DFT (LDA) run on CdPbTe₂ [P3m1, No. 156] (remark: doubtful) finished: hole mass (harmonic mean over directions) = 0.425 m_e
PET-OMAD-S (machine-learned potential) run on Sc₃GaIn₄N₈ [P3m1, No. 156] finished: bulk modulus = 141 GPa
PBE+U run on Al₂V₂Rb₂O₇ [P1, No. 1] finished: lattice constant a = 5.797 Å, lattice constant b = 5.800 Å, lattice constant c = 9.146 Å
GFN1-xTB (tight binding) run on hexagonal boron nitride, uniaxial [112̄0] strain of -2.4%, laterally clamped (remark: doubtful) finished: hole mass (harmonic mean over directions) = 1.223 m_e
DFT-PBEsol run on Ge₃SiO₈ [R3̄, No. 148], (0001) plane strained biaxially by -1.2% finished: lattice constant a = 6.445 Å, lattice constant c = 8.225 Å, density = 6.297 g/cm³, mean distance to the nearest neighbour = 1.831 Å, shortest distance from Ge to its first shell of neighbours = 1.866 Å, longest distance from Ge to its first shell of neighbours = 1.947 Å
r²SCAN+D3(BJ) run on ZrHf₃Se₈ [C2/m, No. 12], (100) plane strained biaxially by +1% (remark: doubtful) finished: mean electron mass = 0.53 electron masses
AM05 run on Mo₃Nb [Pm3̄n, No. 223] finished: volume = 16.1 Å³ per atom
MS2 run on SnHfSe₄ [Imma, No. 74] finished: density of states within about 0.4 eV of the Fermi level = 0.142 states/eV per atom
SevenNet-l3i5 (machine-learned potential) run on CoPtSi [F4̄3m, No. 216] finished: longitudinal speed of sound in a polycrystal = 4.640 km/s, transverse speed of sound in a polycrystal = 1.816 km/s, elastic Debye temperature = 253.9 K
PET-MAD-S 1.6 (machine-learned potential) run on InSc₂N₃ [Immm, No. 71] (remark: without LO-TO splitting) finished: top optical phonon = 557 cm⁻¹
DFT (LDA) run on ZnMgO₂ [P3m1, No. 156], (112̄0) plane strained biaxially by +2% finished: lowest optical phonon at the zone centre (negative if imaginary) = 119.6 cm⁻¹
PET-MAD-S 1.6+D3(BJ) (machine-learned potential) run on Ga3AlN4 [P-43m], +0.8% biaxial strain in the (001) plane (remark: without LO-TO splitting) finished: top optical phonon = 711 cm⁻¹